* orthorhombic MnLi2Br4 (space group Cmmm): PBEsol+DMFT largest lasting moment of a d shell in the paramagnet 4.858 μB, largest instantaneous moment of a d shell 4.872 μB
* A15 V3Si (space group Pm-3n): PBEsol+DMFT largest lasting moment of a d shell in the paramagnet 0.285 μB, largest instantaneous moment of a d shell 1.873 μB, mass enhancement of the quasiparticles 1.298
* trigonal MoCrCN (space group P-3m1): PBEsol+DMFT largest lasting moment of a d shell in the paramagnet 0.120 μB, largest instantaneous moment of a d shell 1.868 μB, mass enhancement of the quasiparticles 1.162
* monoclinic Cu2Pt2IrCo (space group Cm), SL with (m, n) = (2, 2): PBEsol+DMFT largest lasting moment of a d shell in the paramagnet 1.456 μB, largest instantaneous moment of a d shell 1.817 μB, mass enhancement of the quasiparticles 2.461